Sm₂Ta₂O₇Cl₂ [C2/m, monoclinic] | DFT-r2SCAN (remark: 4f moments left out) | total magnetic moment per atom: 0.00 μ_B/atom
LiTlCa2O4 [I4/mmm] | DFT-HSE06 | computed VBM–CBM gap: 1.74 eV
TaMo₃Au₂ [P2₁/m, monoclinic] | DFT-r2SCAN | heat of formation: -0.02 eV atom⁻¹
Be₂GeSiP₄(1 0 2) [I4̄2m, tetragonal] | r2SCAN+rVV10 | surface energy σ: 1.32 J/m2